According to r2SCAN meta-GGA, K2Hf(BO3)2 (space group R-3m) has an average volume per atom of 12.7 Å³/atom.
According to HSE06 hybrid DFT, orthorhombic Ca3 Pb1 S4 (space group Cmmm) has an average volume per atom of 24.1 Å³/atom.
According to r2SCAN meta-GGA, MnFeN2 (space group P4/mmm) has an average volume per atom of 9.1 Å³/atom.
According to HSE06 hybrid DFT, CsCuMgSe2 (space group I-4m2) has a magnetic moment of 0.00 μB/atom.
According to r2SCAN meta-GGA, monoclinic titanium oxyfluoride (space group C2/m) (window: 120 400) has a phonon frequency ω of the strongest Raman-active mode with 120 < ω < 400 cm⁻¹ of 253 cm^-1, a dS/dΩ of the strongest Raman line within 120–400 cm⁻¹ of 59.7 10⁻⁹ per cm and steradian, a total Raman scattering efficiency in the 120–400 cm⁻¹ range (excluding LO modes) of 185.9 10⁻⁹ per cm and steradian, a contribution of the strongest Raman mode between 120 and 400 cm⁻¹ to the total peak area above 50 cm⁻¹ (without longitudinal optical modes) of 2 % and a maximum zone-center phonon frequency without the nonanalytic correction of 716 cm^-1.
According to r²SCAN+D4, BiI2Br (space group Pnma) has a minimum splitting between the top two valence bands near the VBM of 0.00 eV, a hole effective mass in the lightest direction of 0.60 mₑ, a splitting between the top two valence bands at the VBM of 0.00 eV and a limited conduction-band density-of-states mass of 1.56 mₑ.
At the HSE06 hybrid DFT level, rhombohedral Al6 B19 N5 O30 (space group R3m) shows a theoretical bandgap energy of 9.00 eV.
According to r²SCAN+rVV10, Ga2ICl7 (space group C2) has a calculated density of 2.89 g/cc, an energy relative to competing phases of 25 meV atom⁻¹ and a crystal binding energy relative to isolated atoms of 2.76 eV atom⁻¹.
At the r²SCAN+D4 level, tetragonal lanthanum oxyiodide (space group P4/nmm) shows a static εr of 11.9.
According to HSE06 hybrid DFT, monoclinic Bi2 Br4 Hg1 Se2 (space group C2/m) has a theoretical bandgap energy of 2.28 eV.
According to GGA-PBEsol, orthorhombic In1 La1 Sb2 (space group Cmcm) has a 300 K nanowire resistivity for a square cross section 8 nm on a side of 28.8 μΩ-cm.
According to r2SCAN meta-GGA, tetragonal Ga1 Hf2 Nb1 O8 (space group I-4) has a calculated density of 8.37 g/cc, an energy relative to competing phases of 12 meV atom⁻¹ and a crystal binding energy relative to isolated atoms of 6.90 eV atom⁻¹.